Compound  Space group  Case  Method  Workfunction [eV]
Rh2NiZn3  P-3m1  (10-10) surface, 10.8 Å film  r2SCAN+rVV10  4.68